Simulation summary

crystal	system	functional	remark	result
OH-terminated amorphous SiO2 (4.1 OH nm⁻²)	reaction O-H* + AlMe2(OiPr) → O-AlMe2* + iPrOH (AlMe2(OiPr) = isopropoxodimethylaluminium) at a full inhibitor layer of bis(dimethylamino)dimethylsilane (bound by SiMe2(NMe2)2 + H* → SiC4H12N* + C2H7N; 2.1 per nm²), supercell area 1.45 nm², p_gas = 10 Pa	transition-state theory on optB88-vdW//r²SCAN+rVV10	not checked against measurements; from a constrained structure, not a true saddle; one patch of a glass that a learned potential made; the slab has a lower form; the top may be a constrained point on the way into the layer; with estimated vibrations	lg(r_net / s⁻¹) per site, competing pathways excluded, T = 150 °C 4.3; lg(r_net / s⁻¹) per site, competing pathways excluded, T = 250 °C 3.6; lg(r_net / s⁻¹) per site, competing pathways excluded, T = 350 °C 2.6
aminated monoclinic HfO2(001) surface carrying 3.8 μ-NH2 and 3.8 μ-OH groups per nm²	etch step *Hf + *OH + HF(g) + H2O(g) → *Hf-F + H2O(g) + H2O(g) (HF turning OH into H2O, with H2O as the proton's relay), surface unit cell of 1.06 nm²	ωB97M-V//r²SCAN+rVV10	not checked against measurements; a barrierless path may exist; the surface is metastable, as it has a lower form	reaction barrier with respect to the adsorbed reactant 0.22 eV; transition-state energy vs. reactants at infinite separation -0.86 eV
gaseous Fe(C6H6)	name: (benzene)iron	ωB97M-V//ωB97X-D3(BJ)	spin-contaminated	quintet–triplet electronic energy gap (EQ − ET) 0.34 eV
otherwise H-covered Si(001)-2×1	reaction PH3(g) → PH2* + H* (dissociative adsorption) at neighbouring atoms of two dimers in one row (bare Si and bare Si), 2.36 nm² cell	r²SCAN+rVV10	-	R(P-Si) in the transition-state geometry, new bond 2.26 angstrom; R(H-Si) in the transition-state geometry, new bond 2.10 angstrom; d(P–H) at the TS (bond cleaved) 1.56 angstrom; minimum possible magnitude of the imaginary frequency at the saddle point 343 cm^-1
O_Al in RuAl(100) (Al termination, depth 5.8 Å)	structural relaxation displaces oxygen from the site	RPBE on rescaled rev-vdW-DF2 geometries	the same calculation in rev-vdW-DF2 missed its lab check on pure metals	incorporation energy of O in place of Al (vs. gaseous H2O less H2 for O, crystalline Al for the removed atom) 5.17 eV
Pt(acac)2 crystal	molecular crystal, space group P-1, Z = 1 in the primitive cell	rev-vdW-DF2	this method missed its lab check on differences between like compounds; probably too high, as the crystal has no thermal expansion or disorder	subl. entropy (298 K, 1 bar) 224 J/(mol K)
unsupported 8-cation-layer (111) slab cleaved from ferroelectric o-Hf0.5Zr0.5O2 (Pca21)	P along c, Hf and Zr ordered on alternate planes, F substituted for 4 O per 45 Å² on each face, 2 F per O removed	r²SCAN+rVV10	not checked against measurements	interlayer relaxation between cation layers 1 and 2 relative to the bulk (numbered from the positive polar surface) 7.0 %; interlayer relaxation between cation layers 2 and 3 relative to the bulk (numbered from the positive polar surface) 0.1 %; interlayer relaxation between cation layers 3 and 4 relative to the bulk (numbered from the positive polar surface) 0.4 %; interlayer relaxation between cation layers 4 and 5 relative to the bulk (numbered from the positive polar surface) 0.5 %; interlayer relaxation between cation layers 5 and 6 relative to the bulk (numbered from the positive polar surface) 0.6 %; interlayer relaxation between cation layers 6 and 7 relative to the bulk (numbered from the positive polar surface) 1.2 %
gas-phase dissociative electron attachment e⁻ + Rh(MeCp)(C2H4)2 → Rh(C2H4)2 + MeCp⁻	-	B2GP-PLYP-D3(BJ)//ωB97X-D3(BJ)	not checked against measurements	Eth (thermochemical, 0 K) 2.18 eV
Hf(MeCp)(NH3) adsorbed on Hf/N-terminated HfN(100)	-	rev-vdW-DF2	the program warned about an electronic state	d_min(Hf–N), adsorbate Hf to surface N 2.16 angstrom; shortest Hf-Hf bond length at the adsorbate/surface interface 3.15 angstrom; d_min(C–Hf), adsorbate C to surface Hf 2.66 angstrom; d_min(H–Hf), adsorbate H to surface Hf 2.31 angstrom; maximum Hf-C bond length within the adsorbate 2.56 angstrom; max. C-C bond length (adsorbate) 1.50 angstrom
the reaction CHCHCHCHCC* → CCHCHCHCC* + H* on Cu(111)	-	RPBE//rev-vdW-DF2	not checked against measurements	reaction energy for separately adsorbed reactants and products 0.13 eV
adsorbate-free Si(001)-(2×1)	reaction SiH2Cl2(g) → SiHCl2* + H* (dissociative adsorption; SiHCl2 goes to the As atom and H to the Si atom) at the two atoms of one dimer (bare Si and bare As), surface cell area 2.36 nm²	transition-state theory on r²SCAN+rVV10	this method missed its lab check on barriers	log rate (base 10, s⁻¹ per free site) with the gas at 1 Torr as the initial state, at 400 °C -1.0; log rate (base 10, s⁻¹ per free site) with the gas at 1 Torr as the initial state, at 600 °C -0.3; log rate (base 10, s⁻¹ per free site) with the gas at 1 Torr as the initial state, at 800 °C 0.1; log rate (base 10, s⁻¹ per free site) with the gas at 1 Torr as the initial state, at 1000 °C 0.4; log10 of the surface reaction rate constant in s⁻¹, starting from the adsorbed state, at 400 °C 6.5; log10 of the surface reaction rate constant in s⁻¹, starting from the adsorbed state, at 600 °C 7.7
interstitial hydrogen in amorphous indium gallium zinc oxide (In:Ga:Zn = 2:1:1)	q = +1, hydroxyl site: O coordinated by In (2.20 Å), In (2.29 Å), In (2.34 Å), next O 1.73 Å away from H	r2SCAN	a learned potential made the glass; this method's wavenumbers just missed their lab check	O-H stretching frequency in the harmonic approximation 3109 cm^-1; d(O–H) 0.997 angstrom; H Bader charge 0.62 e
water-solvated [Ti(C7H4O3)(OH)2(H2O)2] complex	distorted octahedral, singlet, ligand bound by 1 carboxyl O and 1 phenolic O; ligand, in any protonation state: salicylate	B3LYP-D4/C-PCM with no outer waters	-	O–H bond length for the most positively charged H 0.972 angstrom; ZPE correction 451.5 kJ mol⁻¹; coordination number of Ti 6
reaction Ti(N(CH3)2)2Cl* + AlH(CH3)2Cl* → TiH(N(CH3)2)2Cl* + Al(CH3)2Cl* on Al-terminated Al3Ti(110)	-	RPBE//rev-vdW-DF2	this method puts whole depositions too far uphill; an adsorbate has partly split	reaction energy for separately adsorbed reactants and products -0.06 eV
restructured amorphous Al2O3 surface bearing OH groups following uptake of 5.4 HCl per nm²	removal of one surface atom as H2O(g), surface unit cell of 1.11 nm²	r²SCAN+rVV10	not checked against measurements; a rebuilt layer, which a real surface needn't reach; an upper bound; one patch of a glass that a learned potential made	removal energy at the easiest site found, with any ligands taken from the surface 1.05 eV
(111) surface of TiN with a full oxygen overlayer where the next nitrogen layer would lie and hydrogen on every third oxygen atom	N atom (in C2H7N, which has no bond to the surface; bonded to H and 2 C) of reacted Sn(NMe2)4 (split into C6H20N3Sn (with H2 from the slab, with no bond to the surface) and C2H7N (with H from the slab, with no bond to the surface)), at a coverage of 1.08/nm²	PBEsol ΔSCF on r²SCAN+rVV10 geometries	not checked against measurements; an idealized termination; other products may be lower; the hole is probably overscreened in this small cell	ΔBE(N 1s) relative to N bound to 2 C and Sn in TDMASn vapor after adding the pre-adsorption work function φ -0.36 eV